Simulation summary

Calculations on W2B (I4/mcm, tetragonal) with r²SCAN+rVV10//rev-vdW-DF2 (remark: not checked against measurements) yield a harmonic formation free energy at 200 °C of -0.295 eV per atom, a harmonic formation free energy at 300 °C of -0.297 eV per atom and a harmonic formation free energy at 400 °C of -0.300 eV per atom.
Calculations on Pd7P3 (R-3, rhombohedral) with RPBE//rev-vdW-DF2 (remark: not checked against measurements; counts from a falsely ferromagnetic state of an element) yield a formation free energy at 200 °C with harmonic phonons, referenced to solid Pd and black phosphorus of -0.496 eV per atom, a formation free energy at 300 °C with harmonic phonons, referenced to solid Pd and black phosphorus of -0.499 eV per atom and a formation free energy at 400 °C with harmonic phonons, referenced to solid Pd and black phosphorus of -0.503 eV per atom.
With rev-vdW-DF2, we obtain for ZrCl (R-3m, rhombohedral) (remark: not checked against measurements; its phonons are doubtful) a harmonic formation free energy at 200 °C relative to solid Zr and gaseous Cl2 at 1 bar of -1.208 eV per atom, a harmonic formation free energy at 300 °C relative to solid Zr and gaseous Cl2 at 1 bar of -1.164 eV per atom and a harmonic formation free energy at 400 °C relative to solid Zr and gaseous Cl2 at 1 bar of -1.119 eV per atom.
With rev-vdW-DF2, we obtain for hexagonal ZrP (P63/mmc) (remark: not checked against measurements) a formation free energy at 200 °C with harmonic phonons, referenced to solid Zr and black phosphorus of -1.427 eV per atom, a formation free energy at 300 °C with harmonic phonons, referenced to solid Zr and black phosphorus of -1.420 eV per atom and a formation free energy at 400 °C with harmonic phonons, referenced to solid Zr and black phosphorus of -1.413 eV per atom.